First-principles data

At the LAK on r²SCAN geometries level, an O atom (bonded to 3 Ga; 3.01 Å from the defect) at interstitial H (charge -1; as H on metal; nearest metals Ga at 1.6 Å, Ga at 2.8 Å, Ga at 2.9 Å, Ga at 3.0 Å and Ga at 3.2 Å) in amorphous Ga2O3 (remark: such values missed their lab check; a learned potential made the glass; usually not the lowest form at this charge) shows a quadrupole coupling C_Q of ¹⁷O of 4.10 MHz.